Simulation summary

Q: What does DFT-LDA give for a sheet of AsI3 (space group P-31m) (4 layers)?
A: The ionization energy is 6.22 eV.

Task: estimate the rSCAN result for a (010) slab of GaAl₂AsSb₂ (space group Imm2) (slab thickness = 12.7 Å).
Answer: ionization energy 5.06 eV

Q: What does DFT-LDA give for the (11-20) surface of InGaZnO4 (space group R3m) (6.6 Å film)?
A: The ionization energy is 6.61 eV.

Task: estimate the DFT-LDA result for the (010) surface of Pb2SSe (space group C2/m) (8.4 Å film).
Answer: ionization energy 4.83 eV